Computed values

With DFT (LDA), we obtain for rock-salt MgO with 4 Be for Mg in 16 formula units (one quasi-random cell, (001) film clamped to the lattice of NbN, space group P1, pseudocubic axes a ≤ b, single domain at 0 K and fixed strain) (remark: not checked against measurements; the rock-salt cell is far from its ideal form; the film keeps a shear from its dopants' order; r2SCAN+rVV10 missed a lab check of how strain shifts anatase's soft mode; r2SCAN+rVV10 misses the rise in permittivity seen in real (Be,Mg)O films) a polarization induced by 1 MV/cm (normal to the film, in the softer sense) of 0.61 μC/cm² and an energy density stored at 1 MV/cm (normal to the film, in the softer sense) of 0.31 J/cm³.